DFT results

## Pt3Zn3Sn2 (Pmm2), Al incorporated on the Zn sublattice (site 1 of 2), 16.7% Al
DFT-r2SCAN results
density of states within about 0.4 eV of the Fermi level: 0.276 states/eV per atom

## Li4Mg2PbSn (R-3m), neutral Li-on-Sn antisite, 32-atom cell
MS2 results
density of states within about 0.4 eV of the Fermi level: 0.268 states/eV per atom

## ZrTiSe2Te2, 2D sheet
DFT-PBEsol results
density of states within about 0.4 eV of the Fermi level: 0.336 states/eV per atom

## NbMoS4 (P-6m2), neutral Nb monovacancy, 24-atom cell
DFT-PBE results
density of states within about 0.4 eV of the Fermi level: 0.275 states/eV per atom

## Si2CGe (P3m1)
MS2 results
density of states within about 0.4 eV of the Fermi level: 0.086 states/eV per atom

## CuZnS2 (P-4m2), In incorporated on the Zn sublattice, 12.5% In
DFT-PBE results
density of states within about 0.4 eV of the Fermi level: 0.574 states/eV per atom

## ZrTiVN3 (P3m1)
DFT-PBEsol results
density of states within about 0.4 eV of the Fermi level: 0.517 states/eV per atom

## WRuO4 (Cmmm), P substituting for O (next to 2 Ru and 1 W), 12.5% P
DFT-PBEsol results
density of states within about 0.4 eV of the Fermi level: 0.359 states/eV per atom

## PbSi3C3Sn, 2D sheet
PW91 results
remark: doubtful
density of states within about 0.4 eV of the Fermi level: 0.205 states/eV per atom

## Si3CGe2 (Cm), N incorporated on the C sublattice (site 1 of 2), 1 in 6
GFN1-xTB (tight binding) results
density of states within about 0.4 eV of the Fermi level: 0.113 states/eV per atom

## BaAlSi (P-6m2), Sr substituting for Ba, 1 in 8
DFT-PBEsol results
density of states within about 0.4 eV of the Fermi level: 0.517 states/eV per atom

## AuGaTe2 (P3m1), neutral Ga interstitial, 36-atom cell
DFT (LDA) results
density of states within about 0.4 eV of the Fermi level: 0.316 states/eV per atom